Calculated properties

- a-SiO<sub>2</sub> with 4.1 Si-CH<sub>3</sub> groups/nm², etch step (*O)2Si(CH3)2 + HCl(g) → (*O)2SiCl(CH3) + CH4(g) (HCl replacing CH3), at the Si that starts bonded to O at 1.64, O at 1.65, C at 1.84 and C at 1.85 Å, whose 1.84 Å bond breaks, 1.45 nm² cell: r²SCAN+rVV10 (remark: one patch of a glass that a learned potential made; one site of one small amorphous model; charges from the smooth valence density) Bader charge of the reacting Si atom at the transition state 2.97 e, Bader charge of the reacting C atom at the transition state -0.41 e, Bader charge of the reacting Cl atom at the transition state -0.72 e, Bader charge of the reacting H atom at the transition state 0.11 e
- XeF<sub>2</sub> adsorbed on an amorphous Si<sub>3</sub>N<sub>4</sub> surface carrying 4.3 NH<sub>2</sub> and 4.3 NH groups per nm², coverage 0.86 per nm², intact: r²SCAN+rVV10 (remark: one small patch, and a learned potential made the glass; the surface is metastable, as it has a lower form; at best metastable, as a reacted form is lower in r2SCAN+rVV10) net Bader charge on the adsorbate -0.04 e, vacuum level shift on adsorption 0.07 eV
- rutile tin dioxide [No. 136], Fe<sub>Sn</sub> center, charge -1, spin 5/2, about D2h symmetry, nucleus: Fe with 6 O at 2.04 to 2.05 Å, part of the defect and with the most spin: DD-PBE0 on HSE06 geometries (remark: transition-metal guests' couplings missed their lab check; the orbital term is left out, and may be large) isotropic ⁵⁷Fe hyperfine coupling a -21.0 MHz, axial ⁵⁷Fe hyperfine coupling b (A∥ = a + 2b) -0.05 MHz
- a-InGaZnO<sub>4</sub> (6.9 OH/nm²), surface O atom (bonded to 2 H and 2 Zn; donating an H bond to F, donating an H bond to O; 0.1 Å below the adsorbate-free surface's top heavy atom) beside intact adsorbed WF6, coverage 0.86 per nm²: r²SCAN on r²SCAN+rVV10 geometries (remark: one small patch, and a learned potential made the glass; the surface is metastable, as it has a lower form; a bond of the surface opens) Bader charge of O (ground state) -1.66 e, Bader charge of O (with the core hole, counting its charge) -1.10 e
- L21 YAu<sub>2</sub>In, r2SCAN structure: r²SCAN + spin-orbit coupling + Boltzmann transport with a constant mean free path (remark: the same calculation in r2SCAN missed its lab check; the mean Hall coefficient's sign depends on the scattering that is assumed) ordinary weak-field Hall coefficient at 295 K (negative if electron-like) -0.516 ×10⁻¹⁰ m³/C
- a 5-layer stack of MoS2 in AbA CaC AcA BaB AbA stacking, sites lettered from the bottom, anions in capitals: r²SCAN+rVV10 (remark: not checked against measurements) conduction band minimum relative to the vacuum above (at K) -4.387 eV, share of the conduction band minimum on layer 1 from the bottom 0.00 %, share of the conduction band minimum on layer 2 from the bottom 0.00 %, share of the conduction band minimum on layer 3 from the bottom 0.00 %, share of the conduction band minimum on layer 4 from the bottom 100 %, share of the conduction band minimum on layer 5 from the bottom 0.00 %
- nitrogen incorporated in place of oxygen in an amorphous Ga-Zn-O network (Ga-to-Zn ratio of 5 to 1), at an O site originally bonded to Ga at 1.84 Å, Ga at 1.86 Å, Zn at 2.03 Å: r2SCAN meta-GGA (remark: a learned potential made the glass; not checked against measurements, and a related check on crystals missed; a single hole may be bound too weakly; one site in one model) transition level below conduction band (+1/0) 1.69 eV, transition level below conduction band (0/-1) 1.28 eV, transition level above valence band (+1/0) 0.69 eV, transition level above valence band (0/-1) 1.11 eV
- extra Zn atom in OSG (SiCOH) with a methyl group on every Si, charge 0, mean over cells: r2SCAN meta-GGA (remark: the glass is a bond-switching model) Bader charge of Zn (at the transition state of migration) 0.28 e, net spin moment (at the transition state of migration) 0 μB, distance from Zn to its nearest atom (at the transition state of migration) 2.21 Å, strain energy of the glass (at the transition state of migration) 1.47 eV
- Zn interstitial in hydrogenated amorphous silicon carbonitride (a-SiCN:H, 21 at.% H), mean over cells' lowest sites: PBEsol on r²SCAN geometries (remark: not checked against measurements; the glass is a bond-switching model; the guest binds to a flaw of the glass in some cells) transition level above valence band (+2/0) 0.50 eV
- fcc Ir(111) dosed at random with O to 7.8 atoms/nm² and then annealed, mean of 2 samples, 102 Å² surface cell: r2SCAN meta-GGA (remark: not checked against measurements) fraction of reflected electrons that keep their in-plane wavevector 0.15, fraction of electrons reflected into another band 0.52
- orthorhombic disilicon dinitride oxide (Si<sub>2</sub>N<sub>2</sub>O) [No. 36], Al<sub>Si</sub>-Va<sub>N</sub> complex, charge +1, spin 1/2, about C1 symmetry, nucleus: Si with 1 O at 1.62 Å and 3 N at 1.71 to 1.75 Å, 2.89 Å from the atom with the most spin: HSE06 hybrid DFT (remark: this charge is never the stable one; not fully relaxed) net spin on the atom (in its Voronoi cell) 0.006 electrons, net s spin on the atom (in its PAW sphere) 0.001 electrons, net p spin on the atom (in its PAW sphere) 0.003 electrons, net d spin on the atom (in its PAW sphere) 0.001 electrons
- amorphous In-Ga-Zn oxide (In:Ga:Zn = 2:1:2), O atom (bonded to 1 In, 1 Ga and 2 Zn; 2.73 Å from the defect) at an O vacancy holding one H (charge -1; as H on metal; the missing O was bonded to 2 In, 1 Ga and 1 Zn; nearest metals Zn at 1.9 Å, In at 2.0 Å, In at 2.5 Å, Ga at 2.6 Å and Zn at 3.2 Å): LAK on r²SCAN geometries (remark: such values missed their lab check; a learned potential made the glass; metals trap two of the electrons, and in HSE06 such forms are almost never as stable as charge +1) quadrupole coupling C_Q of ¹⁷O -1.50 MHz
- gas-phase dissociative ionization e⁻ + In(OEt)3 → In(OEt)2 + OEt⁺ (rearranged) + 2 e⁻: B2GP-PLYP-D3(BJ)//ωB97X-D3(BJ) (remark: not checked against measurements) thermochemical threshold energy at 0 K 9.25 eV
- amorphous indium gallium zinc oxide with an atomic ratio of In:Ga:Zn = 3:1:2, H atom (of a hydroxyl; nearest O at 0.973 and 2.39 Å; its O has Zn at 1.99 Å (which has 4 O), In at 2.16 Å (6 O), Ga at 2.30 Å (5 O)) at interstitial H (charge +1; as a hydroxyl; nearest metals Zn at 2.5 Å, In at 2.7 Å, Ga at 2.8 Å, Ga at 3.0 Å and In at 3.1 Å): HSE06 on r²SCAN geometries (remark: such values missed their lab check, which had only other elements; a learned potential made the glass; the structure isn't a minimum in HSE06) quadrupole coupling C_Q of ²H 0.277 MHz, field-gradient asymmetry η 0.03
- gaseous SnMeI3, name: triiodo(methyl)tin: ωB97M-V without VV10//ωB97X-D3(BJ) (remark: not checked against measurements) mean static electronic polarizability 23.9 Å³
- wurtzite GaN [P63mc], As on N's site, with the pure elements as reservoirs: r²SCAN with HSE06 band edges (remark: not converged with the cell's size; not checked against measurements) formation energy with Fermi level in mid gap 3.64 eV, most stable charge with Fermi level in mid gap 0.00 e